Computed values

PBE predicts that TiMoN2 in P3m1 has a density of states within about 0.2 eV of the Fermi level of 0.440 states/eV per atom and a mean Fermi velocity of 2.387 10⁵ m/s. LDA gives a 2D form of TiPbPBr a density of states within about 0.2 eV of the Fermi level of 0.859 states/eV per atom and a largest spin moment on one atom of 0.001 μB. r²SCAN gives Ta in Fm-3m a density of states within about 0.2 eV of the Fermi level of 1.106 states/eV per atom and a mean Fermi velocity of 5.821 10⁵ m/s. PBE gives PtCu2Al2 in R3m a density of states within about 0.2 eV of the Fermi level of 0.394 states/eV per atom.